Computed values

When CrB-type NbB is calculated with AM05, the optical reflectivity at a wavelength of 589 nm is 52.74 %, the refractive index at 589 nm is 3.203, the imaginary part of the refractive index at 589 nm is 3.073, the refractive index at 193 nm is 2.000 and the imaginary part of the refractive index at 193 nm is 2.451.

When Hg$_{3}$BiI$_{3}$ [Pm] (-3% uniaxial strain along [010]) is calculated with DFT-PBEsol, the optical reflectivity at a wavelength of 589 nm is 35.28 %, the refractive index at 589 nm is 3.273, the imaginary part of the refractive index at 589 nm is 1.404, the refractive index at 193 nm is 1.461 and the imaginary part of the refractive index at 193 nm is 1.712.